Simulation summary

compound & space group & method & result \\
\hline
Cs2BaO4 & I-42d & r2SCAN & mass density 4.79 g/cm³; atomisation energy per atom 3.61 eV/atom \\
Co4MgLu & F-43m & r2SCAN & mass density 8.61 g/cm³; energy above the convex hull of competing phases 2 meV/atom; atomisation energy per atom 4.28 eV/atom; DOS(E_F) 1.02 per eV per atom \\